Computed values

formula	system	method	remark	ΔH_rxn(298 K) [eV]
the reaction Ru(dmbd)(CO)3(g) + 10 N2O(g) → Ru(s) + 4 CO2(g) + 5 CO(g) + 5 H2(g) + 10 N2(g)	dmbd: 2,3-dimethylbutadiene	CCSD(T) with measured sublimation enthalpies	-	-26.11
reaction Mo(acac)3(g) + 9/4 Zn(C2H5)2(g) → Mo(s) + 9/4 Zn(g) + 9/4 CHCCCH(g) + 9/2 C2H4(g) + 6 CO(g) + 21/2 H2(g)	acac: acetylacetonate	ωB97M-V with measured sublimation enthalpies	this method missed its lab check	21.59